Simulation summary

beta-Si3N4 (P63/m), B on Si's site next to C on Si's site, charge +1, Cs symmetry by r2SCAN (remark: further local modes may be missing) => average distance between the defect C atom and 3 neighboring N atoms 1.394 Å, average distance between the defect B atom and 4 neighboring N atoms 1.582 Å, net μ<sub>spin</sub> 2 μB